Within r2SCAN on r2SCAN+rVV10 geometries, a Zr atom (bonded to 4 Cl, and to 3 Co of the surface) of intact adsorbed ZrCl4 on bare (0001)-oriented cobalt surface (areal coverage of 1.19 per square nanometer) is found to have a ground-state q$_{Bader}$(Zr) of 1.92 e, a final-state partial charge on Zr from Bader analysis, including the charge of the core hole of 1.56 e, a ground-state spin moment on the zirconium atom of -0.36 μ_B, a local spin moment m$_s$(Zr) with the core hole present of -1.05 μ_B and a Bader electron gain ΔN of the adsorbate in response to core ionization (overestimates the transferred charge) of 1.23.